Simulation summary

- junction between In0.75Ga0.25As0.4375P0.5625 and InP, strained to InP (001): HSE06+SOC conduction-band edge of InP above that of In0.75Ga0.25As0.4375P0.5625 0.156 eV, valence-band edge of In0.75Ga0.25As0.4375P0.5625 above that of InP 0.229 eV, calculated energy gap of In0.75Ga0.25As0.4375P0.5625 0.999 eV, calculated energy gap of InP 1.384 eV
- largely disordered Zr3Zn/amorphous Al2O3 stack, with 7 O/nm² at the interface: r2SCAN with HSE06 band edges (remark: a learned potential made the glass; doubtful) Schottky barrier to the valence band 4.88 eV
- GaN channel with an amorphous Zr0.9Sc0.1O1.19N0.51 dielectric: r2SCAN with hybrid band edges (remark: a learned potential made the glass; this method failed a lab check: barrier for electrons) conduction band offset (CBO, Zr0.9Sc0.1O1.19N0.51 relative to GaN) 0.586 eV
- ZnSe (110)/YNiBi (110) heterostructure: r2SCAN+rVV10 with HSE06 band edges valence-band edge of ZnSe above that of YNiBi -1.32 eV, conduction-band edge of ZnSe above that of YNiBi 0.81 eV
- junction between Zn0.875Mg0.125Se and ZnSe, strained to GaAs (110): HSE06+SOC conduction-band edge of ZnSe above that of Zn0.875Mg0.125Se -0.030 eV, valence-band edge of Zn0.875Mg0.125Se above that of ZnSe -0.077 eV, calculated energy gap of Zn0.875Mg0.125Se 2.425 eV, calculated energy gap of ZnSe 2.318 eV
- junction between ZnO and Mg0.125Zn0.875O, strained to Al0.1875Ga0.8125N (10−10): HSE06+SOC (remark: this method failed a lab check: barrier for holes) valence-band edge of ZnO above that of Mg0.125Zn0.875O 0.117 eV
- I4/mmm MoSi2(001) on Pnma Sr3GeO(010): r2SCAN+rVV10 with HSE06 band edges (remark: this method failed a lab check: a barrier's change between two metals on one substrate) Schottky barrier to the conduction band 1.09 eV, Schottky barrier to the valence band -0.43 eV
- orthorhombic SrZrO3 (001)/ScAlN2 (010) [wurtzite (10-10)] interface: r2SCAN+rVV10 work of separation 2.08 J m-2, minimum atom–atom distance between film and substrate 1.98 angstrom, interface dipole (ID) 0.86 eV
- untwinned (type-A) NiSi2(111)/Si(111) heterointerface with P atoms occupying Si sites, 1.95 x 10^14 cm^-2: r²SCAN (remark: the Fermi level reaches a band edge; a lone dopant may differ; an idealized interface; this method failed its lab check) n-type SBH modulation by the interfacial dopant, relative to the undoped contact -0.50 eV
- junction between In0.1875Ga0.8125P and In0.3125Ga0.6875P, strained to In0.4375Al0.5625P (001): HSE06+SOC conduction-band edge of In0.3125Ga0.6875P above that of In0.1875Ga0.8125P 0.068 eV, valence-band edge of In0.1875Ga0.8125P above that of In0.3125Ga0.6875P 0.041 eV, calculated energy gap of In0.1875Ga0.8125P 1.859 eV, calculated energy gap of In0.3125Ga0.6875P 1.968 eV
- InAs/AlAs0.25Sb0.75 on GaSb(110): HSE06+SOC conduction-band edge of AlAs0.25Sb0.75 above that of InAs 1.325 eV, valence-band edge of InAs above that of AlAs0.25Sb0.75 -0.116 eV, calculated energy gap of InAs 0.253 eV, calculated energy gap of AlAs0.25Sb0.75 1.462 eV
- cubic CuI (110)/AlInAs2 (100) [zincblende (110)] interface: r2SCAN+rVV10 work of separation 1.03 J m-2, d_min across the interface 2.31 angstrom, interfacial dipole step Δ_dip -0.36 eV